Computed values

* zinc-blende ZnSe (F-43m), Rh on Zn's site: r2SCAN (remark: the spin is unsure) local moment on the Rh atom (charge 0, in its PAW sphere) 1.87 μB, local moment on the Rh atom (charge -1, in its PAW sphere) 1.43 μB